crystal & space group & system & method & result \\
\hline
RuSbY & Pnma, no. 62 & 99Ru nuclear gamma resonance (NGR) spectrum & r²SCAN & isomer shift against Ru metal (Ru) -0.58 mm/s; quadrupole coupling (Ru) 0.57 mm/s; field gradient Vzz (Ru) 7.37 ×10²¹ V/m²; field gradient's asymmetry (Ru) 0.84 \\
IPbTeTl & R3m, no. 160 & - & r²SCAN+rVV10 & volume 38.0 Å³/atom \\
BaDy$_2$MnO$_5$ & Pnma, no. 62 & - & r²SCAN+U & bulk modulus 135 GPa \\
AsLa$_4$Te$_7$ & P$\bar{4}$m2, no. 115 & - & r²SCAN+rVV10 & shear modulus 31.8 GPa; Young's modulus 81.2 GPa; Poisson ratio 0.28; density 6.83 g/cm³; hydrostatic bulk modulus 60.8 GPa; universal anisotropy index 0.24 \\
C$_{26}$H$_{24}$CoF$_2$N$_8$O$_{10}$ & P$\bar{1}$, no. 2 & - & r²SCAN+rVV10 & nearest neighbours (Co–O) 2.06 Å \\
Ag$_3$Mg$_4$Pt$_2$ & C2/m, no. 12 & - & r²SCAN & elastic constant (C11) 161 GPa; elastic constant (C12) 80.2 GPa; elastic constant (C13) 52.1 GPa; elastic constant (C22) 158 GPa; elastic constant (C23) 54.9 GPa; elastic constant (C33) 166 GPa \\
HgC$_{10}$N$_2$H$_8$Br$_2$ & Cmmm, no. 65 & - & HSE & calculated band gap 2.61 eV \\
InGaHfCl6 & P312 & - & r²SCAN+rVV10 & distance to the next valence band 0.36 eV \\